Computed values

Calculations on the PtSe(102) surface (P4<sub>2</sub>/mmc) (terminated by half a plane of Pt, with PtSe<sub>2</sub> beneath) with DFT-r2SCAN yield a change in distance of the outermost Pt atoms from the slab midplane on relaxation of -2.10 Å.

With r2SCAN+U, we obtain for the MnO<sub>5</sub>S(11-1) surface (C2/c) (O-terminated, with O and O beneath, from the bulk band edges) an ionization energy of 8.53 eV.

Calculations on the Mo<sub>3</sub>Sc<sub>2</sub>Si<sub>4</sub>(001) surface (Pnma) (Sc<sub>2</sub>Mo<sub>2</sub>-terminated, with Si beneath) with DFT-r2SCAN yield a change in distance of the outermost Mo atoms from the slab midplane on relaxation of -0.23 Å and a change in distance of the outermost Sc atoms from the slab midplane on relaxation of -0.07 Å.

With DFT-r2SCAN, we obtain for the Cu<sub>2</sub>S<sub>2</sub>Se<sub>2</sub>SnZn(100) surface (Fmm2) (Cu<sub>2</sub>S<sub>2</sub>-terminated, with ZnSnSe<sub>2</sub> beneath) a WF of 5.61 eV.

Calculations on the ordered Sn<sub>0.25</sub>Ge<sub>0.75</sub>Te(102) surface (Pmmm) (SnGe<sub>3</sub>Te<sub>4</sub>-terminated, with SnGe<sub>3</sub>Te<sub>4</sub> beneath) with r2SCAN+rVV10 yield a direction-averaged surface stress (tensile positive) of -0.4 N/m.

With r2SCAN with HSE06 band edges, we obtain for Pb vacancy in tetragonal PbTiO3 (P4mm) (remark: further charges may be stable) a transition level (+2/0) above E<sub>v</sub> of 0.09 eV, a transition level (+2/0) below E<sub>c</sub> of 2.97 eV, a transition level (0/-2) above E<sub>v</sub> of 0.10 eV and a transition level (0/-2) below E<sub>c</sub> of 2.96 eV.

With r2SCAN+U+rVV10, we obtain for Br<sub>6</sub>Mn<sub>2</sub>Sn (C2/m) a net magnetic moment μ of 0.00 μB/atom.

With r2SCAN with HSE06 band edges, we obtain for the point defect V<sub>Cd</sub> in CdCsO<sub>9</sub>P<sub>3</sub> (Pnma) (in the growth that favours it most) (remark: further charges may be stable) a formation energy (charge -1, Fermi level at VBM) of 5.10 eV and a formation energy (charge -2, Fermi level at VBM) of 7.89 eV.

Calculations on C on O's site next to Ti on Hf's site in monoclinic HfO2 (P21/c) with PBE0 yield a transition level (+4/+2) above E<sub>v</sub> of 2.68 eV and a transition level (+2/-2) above E<sub>v</sub> of 3.57 eV.

Calculations on the N<sub>O</sub>–Zr<sub>Sc</sub> center in cubic scandium(III) oxide (Ia-3) with DFT-r2SCAN yield a triple donor level (+3/+2) above E<sub>v</sub> of 0.65 eV, a double donor level (+2/+1) above E<sub>v</sub> of 0.65 eV, a donor level (+1/0) above E<sub>v</sub> of 0.94 eV and a transition level (0/-2) above E<sub>v</sub> of 4.64 eV.

With r2SCAN on a learned potential's paths, we obtain for vacancy-mediated cadmium self-diffusion in zinc-blende cadmium(II) sulfide (F-43m) (ion charge: 2, path: the easiest) an E<sub>mig</sub> of 0.82 eV.

Calculations on a random alloy of Cd<sub>0.625</sub>Rh<sub>0.375</sub>Se (P6<sub>3</sub>mc) with r2SCAN+rVV10 (remark: The cell didn't keep the structure that is given, since its atoms moved up to 0.9 Å from their sites, so its values are those of a distorted form) yield an enthalpy of formation of -0.39 eV per atom.

With r2SCAN+rVV10, we obtain for the neutral point defect V<sub>W</sub> in 2H-tungsten(IV) sulfide (W-rich) a defect formation energy without geometry optimisation of 7.06 eV and a variation of the total magnetic moment of 0.0 μ_B.

Calculations on the (110) surface of LaRuBN (P4/nmm) (ending in half a plane of Ru over LaBN) with DFT-r2SCAN yield a WF of 2.83 eV.

Calculations on a dilute In solute in YSi2 (P6/mmm) with DFT-r2SCAN (remark: it replaces Si) yield a ΔH<sub>soln</sub> (at solute saturation) of 0.58 eV, a change in volume on solute incorporation of 14.0 Å³ per solute atom and a binding energy E<sub>b</sub> of the most strongly bound adjacent solute–vacancy pair of 0.49 eV.

Calculations on As on N's site next to Li on Ga's site in wurtzite GaN (P63mc) with DFT-HSE06 (remark: As_N–Li_Ga(+2) can rearrange into a lower defect; As_N–Li_Ga(+2) has rearranged away from the named sites; As_N–Li_Ga can rearrange into a lower defect) yield a metastable triple donor level (+3/+2) above E<sub>v</sub> of 0.00 eV and a metastable triple donor level (+3/+2) below E<sub>c</sub> of 3.20 eV.

With r2SCAN with HSE06 band edges, we obtain for the point defect Se<sub>As</sub> in AsAuGe (C2) a donor level (+1/0) above E<sub>v</sub> of 0.45 eV and a donor ionization energy (+1/0) of 0.00 eV.

Calculations on In on S's site in chalcopyrite CuInS2 (I-42d) (in the growth that favours it most) with r2SCAN with HSE06 band edges yield a formation energy (charge +1, Fermi level at VBM) of 1.05 eV, a formation energy (charge 0, Fermi level at VBM) of 2.10 eV and a formation energy (charge -1, Fermi level at VBM) of 3.53 eV.

Calculations on the point defect Ge<sub>As</sub> in AgAs<sub>3</sub>K<sub>2</sub>Se<sub>6</sub> (P2<sub>1</sub>/c) (site 4e at 0.39 0.17 0.51) with r2SCAN+rVV10 with HSE06 band edges yield an acceptor ionization energy (0/-1) of 0.75 eV and an acceptor level (0/-1) below E<sub>c</sub> of 1.38 eV.

With DFT-r2SCAN, we obtain for the (100) surface of FeNiAl2 (P4/mmm) (ending in FeAl over NiAl) a WF of 4.66 eV.

Calculations on N migration by the interstitial mechanism in InGaZnO4 (ordered crystalline, charge +3) with RPA+ on HSE06's orbitals (remark: this method missed its lab check) yield a migration energy along the [0 1 0] direction of 0.97 eV.

With DFT-r2SCAN, we obtain for a random alloy of V<sub>3</sub>Si<sub>0.5</sub>Sb<sub>0.5</sub> (Pm-3n) an alloy formation energy relative to the end members of 11.2 meV atom⁻¹, a regular solution parameter Ω of 0.178 eV per shared site, a net spin moment m<sub>s</sub> of 0.00 μB/atom, a mass per unit volume of 6.85 g/cm^3 and a deviation from Vegard's law, (V − V<sub>Vegard</sub>)/V<sub>Vegard</sub> of 0.4 %.

With r2SCAN with HSE06 band edges, we obtain for the point defect Sb<sub>Ge</sub> in Bi<sub>2</sub>Ge<sub>3</sub>O<sub>9</sub> (P6<sub>3</sub>/m) a ZPL energy for electron capture by the 0 charge state of 2.33 eV, a reorganization energy for electron capture by the q = 0 defect of 1.32 eV, a mean phonon energy ħω for electron capture at q = 0 of 52 meV, a Huang–Rhys factor (lower bound) for electron capture in the 0 charge state of 25.5, a classical electron capture barrier for charge state 0 of 0.19 eV and an emission peak energy for radiative electron capture in charge state 0 of 1.01 eV.

With r2SCAN+U, we obtain for Ba<sub>2</sub>MnO<sub>6</sub>Sb (I4/mmm) an energy above hull (E<sub>hull</sub>) of 0.0 meV atom⁻¹, a mass per unit volume of 6.74 g/cm^3 and a formation energy with SOC of -2.496 eV per atom.

Calculations on the point defect V<sub>Se</sub> in HgMg<sub>2</sub>Se<sub>3</sub> (Cc) (site 4a at 0.37 0.09 0.12) with DD-RSH-CAM yield a transition level (+2/0) above E<sub>v</sub> of 1.75 eV, a transition level (+2/0) below E<sub>c</sub> of 1.08 eV, a transition level (0/-2) above E<sub>v</sub> of 2.63 eV and a transition level (0/-2) below E<sub>c</sub> of 0.20 eV.

With DFT-HSE06, we obtain for the CdCu<sub>2</sub>GeS<sub>2</sub>Se<sub>2</sub>(111) surface (Fmm2) (terminated by half a plane of Cd, with S beneath, from the bulk band edges) an electron affinity χ of 4.60 eV.

With r2SCAN+rVV10 with HSE06 band edges, we obtain for the point defect V<sub>Zn</sub> in HgTe<sub>3</sub>Zn<sub>2</sub> (Cc) (site 4a at 0.0 0.25 0.5) an acceptor ionization energy (0/-1) of 0.03 eV, an acceptor level (0/-1) below E<sub>c</sub> of 1.41 eV, a double acceptor level (-1/-2) above E<sub>v</sub> of 0.11 eV and a double acceptor level (-1/-2) below E<sub>c</sub> of 1.33 eV.

With DFT-r2SCAN, we obtain for the PdSi<sub>2</sub>Y(210) surface (Pnma) (Pd-terminated, with Si beneath) a change in distance of the outermost Pd atoms from the slab midplane on relaxation of -0.32 Å.

With DFT-r2SCAN, we obtain for the (100) surface of LaInO (P4/nmm) (ending in LaInO over LaInO) a WF of 2.35 eV.

Calculations on the point defect N<sub>O</sub> in CrVO4-type indium orthovanadate (site 8g at 0.24 0.98 0.25) with r2SCAN with HSE06 band edges yield an emission FWHM at 300 K for electron capture in charge state 0 of 0.61 eV.

Calculations on the point defect V<sub>Se</sub> in AuRbSe (Cmcm) (in the growth that favours it most) with r2SCAN+rVV10 with HSE06 band edges yield a formation energy (charge +1, Fermi level at VBM) of 2.02 eV, a formation energy (charge 0, Fermi level at VBM) of 1.60 eV, a formation energy (charge -1, Fermi level at VBM) of 4.28 eV and a formation energy (charge -2, Fermi level at VBM) of 6.64 eV.

With r2SCAN with HSE06 band edges, we obtain for the point defect Sm<sub>Hf</sub> in Hf<sub>3</sub>O<sub>8</sub>Si (I-42m) (site 2a at 0 0 0) an unpaired electron count excluding 4f shells at charge +1 of 0.00, an unpaired electron count excluding 4f shells at charge 0 of 1 and an unpaired electron count excluding 4f shells at charge -1 of 0.00.